We ran PET-OMAD-S+D3(BJ) (machine-learned potential) on InGaSeTe (R3m, no. 160) and found that its lowest optical phonon at the zone centre (negative if imaginary) is 45.08 cm⁻¹.
When LuScNiO4 (I4mm, no. 107) is calculated with MACE-MPA-0 (machine-learned potential), the lowest optical phonon at the zone centre (negative if imaginary) is -198.0 cm⁻¹.